Within r2SCAN, Se on O's site in WO3 (P21/c) (on the 4e site with 2 W neighbours at a mean 1.97 Å) is found to have a shortest Se–W bond length, q = 0 of 2.30 Å and a Δr(Se) from the lattice site, q = 0 of 0.82 Å.